First-principles data

| crystal | space group | case | theory | remark | result |
|---|---|---|---|---|---|
| HfSnSe2Te2 | P-3m1 | - | rev-vdW-DF2 | - | N(E) within ~0.2 eV of EF 0.171 states/eV per atom |
| Al3 B1 P3 Sb1 | P3m1 | - | r2SCAN | doubtful: the k-mesh, or the interpolation on it, may be too coarse; without LO-TO splitting | highest Γ-point phonon frequency 567 cm^-1 |
| K1 Mg1 N3 O6 | R3 | - | PBEsol | - | cell volume per atom 12.1 A^3/atom |
| Hg1 Se2 Te2 Zn3 | R3m | -1% uniaxial strain along [1-100] | CAM-B3LYP+SOC | - | computed VBM–CBM gap 2.41 eV |